Simulation summary

* Sn2CdBeSb4 (I-4): r²SCAN (remark: doubtful: the gap is so narrow that the bands may be inverted) electron effective mass 0.17 m_0